Calculated properties

## InGaSSe (P6_3mc), ultrathin sheet, 2-layer-thick film
DFT (LDA) results
remark: doubtful
CBM depth below vacuum: 4.16 eV

## karrooite (magnesium dititanate), (001) surface plane, 5.0 Å thick layer
revTPSS results
CBM depth below vacuum: 3.03 eV

## 4H-germanium(0001) surface, H-passivated thin film, t = 13.3 Å
DFT-PBE results
CBM depth below vacuum: 4.27 eV

## delafossite copper indium oxide(11-20) surface (R-3m), 9.9 Å thick layer
DFT-PBEsol results
CBM depth below vacuum: 4.35 eV

## ordered Zr0.5Ti0.5O2(100) surface (I-4m2), 7.7 Å thick layer
DFT-PBE results
CBM depth below vacuum: 3.62 eV

## TaNbO5 (Cm), (010) surface, 5.8 Å film
DFT-PBEsol results
CBM depth below vacuum: 3.77 eV

## ordered In0.5Ga0.5As(010) surface (Cm), 10.5 Å thick layer
DFT-PBE results
CBM depth below vacuum: 4.16 eV

## KHgSb(11-20) surface (P6_3/mmc), 9.6 Å thick layer
DFT-PBE results
CBM depth below vacuum: 3.10 eV

## HP3-silicon disulfide(110) surface, 10.0 Å thick layer
DFT-PBE results
CBM depth below vacuum: 4.30 eV

## chalcopyrite magnesium silicon nitride(110) surface (I-42d), 8.2 Å thick layer
DFT (LDA) results
CBM depth below vacuum: 2.95 eV

## InGaAlP3(010) surface (Imm2), 8.0 Å thick layer
optB88-vdW results
CBM depth below vacuum: 4.14 eV

## HgZnSeTe(11-20) surface (P3m1), 6.5 Å thick layer
HSE03 results
CBM depth below vacuum: 3.97 eV

## LiCl, (10-10) film, about 14 Å thick
revPBE+D3(BJ) results
CBM depth below vacuum: 1.10 eV

## germanium nitride, (0001)-cut slab, ~8 Å thick, outermost N replaced by P
PBE0@PBE results
CBM depth below vacuum: 4.16 eV

## Ge2SiN4(010) surface (P2_1/m), 7.6 Å thick layer
DFT-PBEsol results
CBM depth below vacuum: 4.97 eV

## AuLiTe4(010) surface (P2/c), 13.1 Å thick layer
DFT-PBE results
CBM depth below vacuum: 3.66 eV

## lithium aluminum disulfide(11-20) surface (R3m), 5.7 Å thick layer
PBE+D3(BJ) results
CBM depth below vacuum: 4.20 eV

## MoW2S3Te3, sheet
DFT-r2SCAN results
remark: doubtful
CBM depth below vacuum: 4.74 eV

## wurtzite InN (P63mc), (10-10) surface, 6.2 Å film
HSEsol results
CBM depth below vacuum: 4.48 eV
experimental value: InN (P63mc): electron affinity = 5.8 eV (approximate)

## ordered Si0.25Ge0.75(11-20) surface (P3m1), H-passivated thin film, t = 4.0 Å
DFT-PBE results
CBM depth below vacuum: 2.86 eV

## bismuthinite (bismuth sulfide) (Pnma), ultrathin sheet, 1 ML
PBE+D3(BJ) results
CBM depth below vacuum: 4.36 eV

## magnesium oxide(110) surface (Fm-3m), 9.0 Å thick layer
HSEsol results
CBM depth below vacuum: 2.40 eV
experimental value: MgO (rocksalt, Fm-3m): electron affinity = 0.85 eV (300 K)

## LiSbO2 (P4mm), ultrathin sheet, 4-layer-thick film
rev-vdW-DF2 results
remark: doubtful
CBM depth below vacuum: 4.23 eV

## ordered HgSe0.4Te0.6(11-20) surface (R3m), 9.2 Å thick layer
PBEsol+D3(BJ) results
CBM depth below vacuum: 4.54 eV

## Si2CGe(100) surface (Pmn2_1), 8.5 Å thick layer
PBE+D3(BJ) results
CBM depth below vacuum: 4.43 eV

## BaAl2Te4(100) surface (I422), 8.5 Å thick layer
DFT-HSE06 results
CBM depth below vacuum: 3.14 eV

## Y2O3 (P-421c), (001) surface, 11.7 Å film
optB88-vdW results
CBM depth below vacuum: 1.44 eV
experimental value: Y2O3 (Ia-3): electron affinity = 1.84 eV

## MgHf2O5(001) surface (Cmcm), 5.2 Å thick layer
DFT (LDA) results
CBM depth below vacuum: 2.26 eV

## ordered Cd0.5Zn0.5Se(11-20) surface (R3m), 4.1 Å thick layer
DFT-r2SCAN results
CBM depth below vacuum: 3.51 eV

## ordered Si0.5Ge0.5O2(100) surface (P-42_1m), 8.7 Å thick layer
DFT-r2SCAN results
CBM depth below vacuum: 5.43 eV

## Sc2AlN3(001) surface (Immm), 18.5 Å thick layer
DFT (LDA) results
CBM depth below vacuum: 3.10 eV

## GeSc2SeTe3(010) surface (Imm2), 8.8 Å thick layer
DFT-HSE06 results
CBM depth below vacuum: 3.74 eV